When Nb2WO8 in Cm is calculated with LAK (remark: doubtful: it includes the strain energy of another functional's geometry), the ΔE_f is -2.80 eV atom⁻¹.
We ran optB88-vdW on rhombohedral GaInZn3Se6 in R3m (remark: doubtful: it includes the strain energy of another functional's geometry) and found that its ΔE_f is -0.57 eV atom⁻¹.
We ran GGA-PBEsol on tetragonal Ga3Fe4Ge in P4/mmm and found that its ΔE_f is -0.13 eV atom⁻¹.
When KRhTe2 in P-3m1 is calculated with HSE, the ΔE_f is -0.84 eV atom⁻¹.
When tetragonal Ga2Re2YC in P4/mmm is calculated with WC (remark: doubtful: it includes the strain energy of another functional's geometry), the ΔE_f is -0.29 eV atom⁻¹.
When monoclinic Zn2CdSeTeS in Cm is calculated with HSE, the ΔE_f is -0.73 eV atom⁻¹.
We ran WC on In3Ga2P3Sb2 in R3m (remark: doubtful: it includes the strain energy of another functional's geometry) and found that its ΔE_f is -0.09 eV atom⁻¹.
We ran AM05 on tetragonal SnZn2Te4 in P-42m and found that its ΔE_f is -0.18 eV atom⁻¹.
Measurements on SrMoO4 (I41/a) find a formation enthalpy of -1544 kJ/mol. We ran BEEF-vdW on orthorhombic SrMoO4 (strontium molybdate(VI)) in Cmcm (remark: doubtful: it includes the strain energy of another functional's geometry) and found that its ΔE_f is -2.63 eV atom⁻¹.
We ran SG4 on MgYPdRh in F-43m and found that its ΔE_f is -0.67 eV atom⁻¹.
We ran r2SCAN+SOC on monoclinic Pt2PdRh3La3Ca3 in C2 (remark: doubtful: it includes the strain energy of another functional's geometry) and found that its ΔE_f is -0.79 eV atom⁻¹.
When monoclinic Ga2Br4ICl in Cm is calculated with r2SCAN+D3(BJ), the ΔE_f is -1.05 eV atom⁻¹.
We ran r²SCAN on tetragonal Zr6CN5 in P4/mmm and found that its ΔE_f is -1.82 eV atom⁻¹.
When tetragonal PbZr2HfO8 in I-42m is calculated with GGA-PBEsol, the ΔE_f is -2.83 eV atom⁻¹.
When hexagonal InBr2I in P6_3/mmc is calculated with PET-OMat-S (machine-learned potential), the ΔE_f is -0.54 eV atom⁻¹.
When LaCuSeTe in R-3m is calculated with r²SCAN, the ΔE_f is -1.29 eV atom⁻¹.
We ran SevenNet-0 (machine-learned potential) on tetragonal Co2CeP2 in I4/mmm and found that its ΔE_f is -1.02 eV atom⁻¹.
When cubic AuMoTi2 in Fm-3m is calculated with MS2, the ΔE_f is -0.32 eV atom⁻¹.
When RhGa2 in I4/mcm is calculated with MS-B86bl, the ΔE_f is -0.50 eV atom⁻¹.
We ran r²SCAN on rhombohedral BiK2CsF6 in R3 and found that its ΔE_f is -2.84 eV atom⁻¹.
When FeLa2TiO6 in P21/c is calculated with HSE, the ΔE_f is -3.15 eV atom⁻¹.
We ran r2SCAN+rVV10 on tetragonal RuNb5 in P4/mmm (remark: doubtful: it includes the strain energy of another functional's geometry) and found that its ΔE_f is -0.14 eV atom⁻¹.
We ran PET-OMAD-S (machine-learned potential) on hexagonal Ga2PdAgTi2 in P-6m2 and found that its ΔE_f is -0.45 eV atom⁻¹.
When Ti3NbPd2 in P4/mmm is calculated with BEEF-vdW, the ΔE_f is -0.33 eV atom⁻¹.
When hexagonal Ba3NAs in P6_3/mmc is calculated with optPBE-vdW, the ΔE_f is -0.94 eV atom⁻¹.
We ran TPSS on cubic Tl2MgSr in Fm-3m and found that its ΔE_f is -0.30 eV atom⁻¹.
When Ta5Pt2 in I4/mmm is calculated with GGA-PBEsol, the ΔE_f is -0.36 eV atom⁻¹.
We ran HSE on CdGa4P4S in R3m (remark: doubtful: it includes the strain energy of another functional's geometry) and found that its ΔE_f is -0.55 eV atom⁻¹.
When orthorhombic MoNbB2 in Pmc2_1 is calculated with DFT-LDA, the ΔE_f is -0.69 eV atom⁻¹.
We ran r2SCAN+rVV10 on rhombohedral MoZrS4 in R3m (remark: doubtful: it includes the strain energy of another functional's geometry) and found that its ΔE_f is -1.25 eV atom⁻¹.
We ran MACE-MPA-0 (machine-learned potential) on tetragonal AlGaLi2O4 in I-4 and found that its ΔE_f is -2.50 eV atom⁻¹.
When trigonal CdLiKS2 in P3m1 is calculated with TM, the ΔE_f is -1.09 eV atom⁻¹.